collision-limit rate theory on r2SCAN-D4//ωB97X-D3(BJ) gives the gas-phase conversion of CuI to Cu(HCOO) via protonolysis by HCOOH with release of HI (remark: the same calculation in ωB97M-V missed its lab check on rates; no saddle was found, and the real rate may be far lower) a common logarithm of an upper bound on the second-order rate coefficient in cm³ molecule⁻¹ s⁻¹ at 100 °C in the infinite-pressure limit of -21.8, a common logarithm of an upper bound on the second-order rate coefficient in cm³ molecule⁻¹ s⁻¹ at 200 °C in the infinite-pressure limit of -19.2, a common logarithm of an upper bound on the second-order rate coefficient in cm³ molecule⁻¹ s⁻¹ at 300 °C in the infinite-pressure limit of -17.5 and a common logarithm of an upper bound on the second-order rate coefficient in cm³ molecule⁻¹ s⁻¹ at 400 °C in the infinite-pressure limit of -16.4.